## Zn5Cd3Te8 (P1)
HSE06 hybrid DFT results
calculated band gap: 1.91 eV

## strontium silver gallium sulfide SrAg2GaS4, (100)-oriented slab, ≈10-Å-thick layer with the outermost S substituted by Se, indices in the ordered crystal's lattice basis
HSE06 hybrid DFT results
density of states within about 0.2 eV of the Fermi level: 0.329 states/eV per atom

## calcium silver oxide CaAg2O4 (I4_1/a), Pd substitutional on Ag, substituted fraction x = 1/8
PBEsol+SOC results
net spin moment of the cell: 0.978 μB
largest spin moment on one atom: 0.412 μB
largest orbital moment on one atom, in size: 0.147 μB

## In3Al2As3Sb2 (Imm2)
DFT (PBEsol) results
shear modulus (Hill average): 27.30 GPa
Young's modulus (Hill average): 70.26 GPa
Poisson's ratio (Hill average): 0.287
Vickers hardness (empirical estimate): 4.122 GPa
longitudinal speed of sound in a polycrystal: 4.242 km/s
transverse speed of sound in a polycrystal: 2.319 km/s

## intermetallic Rh4NiZnIn2 (P4/mmm), Au substitutional on Zn, substituted fraction x = 1/4
DFT (PBEsol) results
density of states within about 0.4 eV of the Fermi level: 0.797 states/eV per atom
spin polarisation near the Fermi level: -33.99 %
net spin moment of the cell: 7.707 μB
largest spin moment on one atom: 0.894 μB

## barium metaniobate (Pbam)
r2SCAN meta-GGA results
lattice constant a: 6.128 Å
lattice constant b: 10.47 Å
lattice constant c: 3.898 Å
density: 5.568 g/cm³
mean distance to the nearest neighbour: 1.993 Å
mean distance from Ba to its 10 nearest neighbours: 2.847 Å
measured: BaNb2O6 (orthorhombic): density = 5.44 g/cm³ (298 K)

## Hf5ZrC3N3 (Amm2), S substitutional on N (next to 5 Hf and 1 Zr), 16.7% S-doped
HSE06 hybrid DFT results
density of states within about 0.4 eV of the Fermi level: 0.184 states/eV per atom

## BaMnP2Se8 (P-3), (10-10) surface, 5.3 Å film
r2SCAN meta-GGA results
calculated band gap: 0.00 eV

## GaAl4NAs4 (Cm)
GFN1-xTB (tight binding) results
shear modulus (Hill average): 30.56 GPa
Young's modulus (Hill average): 79.68 GPa
Poisson's ratio (Hill average): 0.304

## KGaPo2(100) slab (I4/mcm), film thickness 8.7 Å
DFT (PBEsol) results
surface energy: 0.21 J/m²

## W7Cr6 (R-3m), (10-11) surface, 8.2 Å film
MACE-MPA-0 (machine-learned potential) results
surface energy: 2.97 J/m²

## intermetallic Pd5Ag3 (Fmmm)
HSE06 hybrid DFT results
calculated band gap: 0.00 eV

## intermetallic BaSr8MgLa2 (Imm2)
vdW-DF-C09 results
remark: doubtful: it includes the strain energy of another functional's geometry
formation energy: 0.13 eV per atom

## strontium dialuminate (C2/c), Na substitutional on Al (site 1 of 2), substituted fraction x = 1/8
r2SCAN meta-GGA results
calculated widest gap near the Fermi level: 3.639 eV
calculated gap between filled and empty levels: 0.905 eV
measured: SrAl4O7 (C2/c): optical gap = 5.11 eV (powder, doped with 15% Dy3+, combustion synthesis, UV absorption)

## scandium manganese aluminum silicide Sc3MnAl3Si2 (P-62m)
DFT (PBEsol) results
remark: not the ground state
elastic constant C13: 77.77 GPa
elastic constant C33: 178.6 GPa
elastic constant C44: 103.0 GPa
largest spin moment on one atom: 1.575 μB
Poisson's ratio (Hill average): 0.217
longitudinal speed of sound in a polycrystal: 7.592 km/s

## intermetallic W3Mo4 (I4/mmm), neutral W vacancy defect (next to 8 Mo), cell size N_atoms = 35
DFT (PBEsol) results
density of states within about 0.4 eV of the Fermi level: 0.575 states/eV per atom

## tantalum nickel arsenide TaNi7As2 (I4/mmm), (100) surface plane, film thickness 5.5 Å
DFT (PBEsol) results
density of states within about 0.2 eV of the Fermi level: 0.794 states/eV per atom

## intermetallic PtAg5(10-10) slab (P-62m), film thickness 8.5 Å
r2SCAN meta-GGA results
surface energy: 1.07 J/m²

## Lu4SO7 (Cm)
DFT (PBEsol) results
mean electronic relative permittivity: 5.002
long-wavelength refractive index (mean over directions): 2.236

## intermetallic Y3Ag8(110) slab (C2/m), film thickness 7.6 Å
MS0 results
remark: doubtful: the cells may differ in a second way, such as a distortion that only some of them made, so their differences needn't come from the stated change
density of states within about 0.2 eV of the Fermi level: 0.578 states/eV per atom

## diyttrium trisulfide(010) slab (Pnma), film thickness 5.7 Å
HSE06 hybrid DFT results
mean distance to the nearest neighbour: 2.620 Å
distance between the film's outermost nuclei: 5.969 Å
shortest distance between two atoms: 2.539 Å

## gadolinium orthoniobate (P2/c)
mTASK results
largest spin moment on one atom: 6.772 μB

## Sc3In2GaN6 (Pm), Zr substituting for Sc (site 3 of 3), 1 in 12
r2SCAN meta-GGA results
remark: doubtful
substitution energy: 0.79 eV

## zinc monoselenide, Hg substitutional on Zn, substituted fraction x = 1/27
DD-r²SCANH results
calculated widest gap near the Fermi level: 2.734 eV
calculated gap between filled and empty levels: 2.734 eV
measured: undoped ZnSe (F-43m): band gap = 2.8 eV (0 K)

## nickel bismuth fluoride NiBi2F8, neutral Bi vacancy defect in a sheet, cell size N_atoms = 33
r²SCAN+rVV10 results
net spin moment of the cell: 7 μB
largest spin moment on one atom: 1.943 μB

## W3Si5C8 (Cm), neutral W vacancy defect (site 3 of 3), 32 atoms per supercell, pure elements as reference
r2SCAN meta-GGA results
formation energy: 1.08 eV

## intermetallic Sr4Au3Bi (I4/mmm)
WC results
density of states within about 0.4 eV of the Fermi level: 0.514 states/eV per atom

## intermetallic La4Y4Sc (I4/mmm)
r2SCAN meta-GGA results
volume: 34.1 Å³ per atom

## beryllium zinc sulfide BeZnS2 (I-42d), neutral S vacancy defect, cell size N_atoms = 32
r2SCAN meta-GGA results
mean outward shift of the defect site's first shell of neighbours: -0.088 Å
largest shift of a host atom: 0.599 Å

## HfZrB4 (P6/mmm), (11-20) surface, 6.3 Å film
HISS+SOC results
calculated band gap: 0.00 eV

## intermetallic V3Mo5 (P4/mmm), Ti substitutional on vanadium (site 1 of 2), substituted fraction x = 1/12
r²SCAN+SOC results
remark: doubtful: it includes the strain energy of another functional's geometry
substitution energy: 0.03 eV

## zirconium manganese germanide ZrMnGe, (001)-oriented slab, ≈14-Å-thick layer with the outermost Zr substituted by Ta, indices in the ordered crystal's lattice basis
DFT (PBEsol) results
work function: 3.80 eV